{"compound": "BN", "space_group": "P-6m2", "system": "sheet, 4 layers", "method": "rev-vdW-DF2", "remark": "doubtful", "electron affinity [eV]": 1.74, "observed": "BN (cubic, F-43m): electron affinity -0.3 eV"}
{"compound": "beta-trisilicon tetranitride(0001) surface", "system": "thickness t = 4.4 Å", "method": "GGA-PBE", "electron affinity [eV]": 4.57, "observed": "Si3N4 (amorphous): electron affinity 2 eV"}
{"compound": "Y2HfSiO7(010) surface", "space_group": "Cm, no. 8", "system": "thickness t = 4.6 Å", "method": "GGA-PBE", "electron affinity [eV]": 1.61}
{"compound": "ordered In0.2Ga0.8Sb(11-20) surface", "space_group": "R3m, no. 160", "system": "thickness t = 6.7 Å", "method": "GGA-PBEsol", "electron affinity [eV]": 4.34}
{"compound": "ordered Sb2Se0.5Te2.5", "space_group": "P2/m, no. 10", "system": "2D slab, 3 ML", "method": "RPBE+D3", "electron affinity [eV]": 4.04}
{"compound": "HfSiC2(11-20) surface", "space_group": "R3m, no. 160", "system": "thickness t = 8.3 Å", "method": "HSE06@PBE", "electron affinity [eV]": 2.74}
{"compound": "diantimony triselenide", "space_group": "Pnma, no. 62", "system": "2D slab, 1 monolayer", "method": "PBEsol+D3", "electron affinity [eV]": 4.25, "observed": "Sb2Se3 (Pnma): electron affinity 4.15 eV"}
{"compound": "disilicon dinitride oxide", "system": "thin film exposing the (110) face, approximately 9 Å thick, with As on the outermost N sites", "method": "DFT-LDA", "electron affinity [eV]": 4.70}
{"compound": "ordered In0.5Ga0.5As0.5Sb0.5(11-20) surface", "space_group": "P3m1, no. 156", "system": "thickness t = 4.3 Å", "method": "vdW-DF-cx", "electron affinity [eV]": 3.55}
{"compound": "HfZr2S6", "space_group": "C2/m, no. 12", "system": "2D slab, 2 ML", "method": "rev-vdW-DF2", "electron affinity [eV]": 5.62}
{"compound": "wurtzite magnesium telluride(11-20) surface", "space_group": "P6_3mc, no. 186", "system": "thickness t = 9.2 Å", "method": "r2SCAN meta-GGA", "electron affinity [eV]": 2.85}
{"compound": "3R-tungsten(IV) sulfide", "system": "2D slab, 2 ML", "method": "r2SCAN+rVV10", "remark": "doubtful", "electron affinity [eV]": 3.99}